compound; system; theory; remark; ε11^S (static, ⊥ c); ε33^S (static)
Zn-doped wurtzite Al0.67Sc0.33N with 12.5% cation substitution and compensating N vacancies on 4.17% of N sites; stress-free, one quasi-random Al26Sc16Zn6N46 cell; LDA; -; 10.50; 15.74
wurtzite AlN with Be on 4.17% of the cation sites and Hf on 4.17% of the cation sites; stress-free, one quasi-random Al44Be2Hf2N48 cell; r2SCAN; -; 8.22; 9.86
wurtzite AlN with Mg on 8.33% of the cation sites and Ti on 8.33% of the cation sites; (0001) film at 0% biaxial strain, one quasi-random Al40Mg4Ti4N48 cell; r2SCAN; not checked against measurements; 8.58; 10.94
hexagonal wurtzite Al0.67Sc0.33N with 2.08% anion-site As doping; stress-free, one quasi-random Al32Sc16N47As cell; LDA; -; 10.16; 14.26